compound  case  method  min. La bond length (most stable DW site) [Å]  La Bader charge at the energetically favored wall site [e]  shortest La bond length in the preferred domain [Å]  net atomic charge of La from Bader analysis, preferred domain [e]
La in place of Hf at the 180° domain wall on (010) in polar orthorhombic (Pca21) HfO2  with the tetragonal pattern kept and the polar layers in register, at +1% biaxial strain across the polar axis, charge -1, defect at (0, 0, 0) of the non-polar parent's cell, one defect per 53 Å² of wall  r²SCAN+rVV10  2.24  2.15  2.24  2.14